SnGe2SiO8 (space group Cmmm)
functional: DFT-PBEsol
bulk modulus: 229 GPa

GaPtF6 (space group C2/m)
functional: rVV10
bulk modulus: 46 GPa

Zn2AgCu (space group Fm-3m)
functional: DFT-HSE06
bulk modulus: 101 GPa

Al5Mn (space group P-62m)
functional: PET-OMat-S (machine-learned potential)
bulk modulus: 106 GPa

Al3AgY3Ge2 (space group P-62m)
functional: PET-MAD-S 1.6 (machine-learned potential)
bulk modulus: 78 GPa

FeLaSi3 (space group I4mm)
functional: PET-OMat-S (machine-learned potential)
bulk modulus: 110 GPa

RhIrMoW (space group Pmmm)
functional: DFT-PBEsol
bulk modulus: 332 GPa

In2Ti6O (space group P-3m1)
functional: MACE-MPA-0 (machine-learned potential)
remark: doubtful: the cell is unstable against strain in DFT
bulk modulus: 124 GPa

CaBa2SbBr2Cl (space group P4/mmm)
functional: HISS
bulk modulus: 27 GPa

Ga4Sr3 (space group Immm)
functional: DFT-PBEsol
bulk modulus: 37 GPa

Mg2NaKAs2 (space group P4mm)
functional: DFT-HSE06
bulk modulus: 30 GPa

CdLiP (space group P63mc)
functional: DFT-PBEsol
bulk modulus: 58 GPa

Ir9NbTi2 (space group P-3m1)
functional: DFT-r2SCAN
bulk modulus: 328 GPa

Au3CuV2Nb4 (space group Amm2)
functional: DFT-PBEsol
remark: doubtful: it relaxed to a cell whose proportions differ from the given one's by over 8%
bulk modulus: 195 GPa

Ba5SSe4 (space group Immm)
functional: DFT-PBEsol
bulk modulus: 41 GPa

Sn2GeSSe5 (space group P3m1)
functional: rVV10
bulk modulus: 36 GPa